First-principles data

According to hybrid DFT (HSE06), Mg5CdO6 in P-6m2 (with the lattice vectors of Mg5ZnO6) has a nearest-neighbor distance averaged over all atoms of 2.009 Å and an average distance from the Cd site to its 5 nearest neighbors of 2.126 Å.
According to DFT (r2SCAN), Al4NP2As in P-4m2 (with the lattice vectors of Ga4NP2As) has a nearest-neighbor distance averaged over all atoms of 2.247 Å and an average distance from the Al site to its 4 nearest neighbors of 2.292 Å.
At the DFT (r2SCAN) level, RbLiZnO2 in P3m1 (with the lattice vectors of KLiZnO2) shows a nearest-neighbor distance averaged over all atoms of 2.106 Å and an average distance from the Rb site to its 18 nearest neighbors of 3.084 Å.
At the DFT (r2SCAN) level, Nb2Sn in Cmmm (with the lattice vectors of Hf2Sn) shows a nearest-neighbor distance averaged over all atoms of 2.998 Å and an average distance from the Nb site to its 12 nearest neighbors of 3.137 Å.
According to DFT (r2SCAN), V2CuSi in P4/mmm (with the lattice vectors of V2CuAl) has a nearest-neighbor distance averaged over all atoms of 2.508 Å and an average distance from the Si site to its 12 nearest neighbors of 2.658 Å.
At the DFT (r2SCAN) level, Nb10SnPb in C2/m (-2.25% [100] uniaxial strain, lateral dimensions fixed) shows a nearest-neighbor distance averaged over all atoms of 2.841 Å, a shortest Nb–X distance (X in the first shell) of 2.830 Å and a maximum distance from Nb to its first-shell neighbors of 3.522 Å.
According to r²SCAN+D3(BJ), WSTe in P-3m1 (+2.4% biaxial strain in the (0001) plane, other dimensions held) has a nearest-neighbor distance averaged over all atoms of 2.540 Å, a shortest Te–X distance (X in the first shell) of 2.718 Å and a maximum distance from Te to its first-shell neighbors of 2.718 Å.
According to r²SCAN+D3(BJ), GeH in R-3m (with the lattice vectors of SiH) has a nearest-neighbor distance averaged over all atoms of 1.526 Å and an average distance from the Ge site to its first coordination shell of 1.526 Å.
At the DFT (r2SCAN) level, In2Ga2NSb3 in P3m1 (+2.4% shear strain between [11-20] and [0001]) shows a nearest-neighbor distance averaged over all atoms of 2.473 Å, a shortest In–X distance (X in the first shell) of 2.144 Å and a maximum distance from In to its first-shell neighbors of 2.482 Å.
At the DFT (r2SCAN) level, MgTiIrGa in F-43m (with the lattice vectors of MgTiIrAl) shows a nearest-neighbor distance averaged over all atoms of 2.691 Å and an average distance from the Ga site to its 8 nearest neighbors of 2.691 Å.
According to DFT (r2SCAN), hexagonal MoP ([11-20]–[1-100] shear strain: +0.75%) has a nearest-neighbor distance averaged over all atoms of 2.451 Å, a shortest Mo–X distance (X in the first shell) of 2.451 Å and a maximum distance from Mo to its first-shell neighbors of 2.455 Å.
According to rVV10, Ti2Sn3S7Se3 in P3m1 (+1.5% [11-20] uniaxial strain, lateral dimensions fixed) (remark: doubtful: the cells may differ in a second way, such as a distortion that only some of them made, so their differences needn't come from the stated change) has a nearest-neighbor distance averaged over all atoms of 2.567 Å and a shortest S–X distance (X in the first shell) of 2.452 Å.
According to DFT (r2SCAN), Pb2AlNbO6 in Fm-3m ([001]–[110] shear strain: +3.6%) has a nearest-neighbor distance averaged over all atoms of 2.095 Å, a shortest Pb–X distance (X in the first shell) of 2.726 Å and a maximum distance from Pb to its first-shell neighbors of 2.827 Å.
According to DFT (r2SCAN), Ge2CN4 in Aea2 (with the lattice vectors of Si2CN4) has a nearest-neighbor distance averaged over all atoms of 1.547 Å and an average distance from the Ge site to its 4 nearest neighbors of 1.811 Å.
According to DFT (PBEsol), Ca4GeS5 in I4 (with the lattice vectors of Ca4GeSe5) has a nearest-neighbor distance averaged over all atoms of 2.788 Å and an average distance from the S site to its 6 nearest neighbors of 2.918 Å.
At the DFT (r2SCAN) level, HfZr2Cu in P4/mmm (with the lattice vectors of HfZr2Ag) shows a nearest-neighbor distance averaged over all atoms of 3.003 Å and an average distance from the Cu site to its 12 nearest neighbors of 3.024 Å.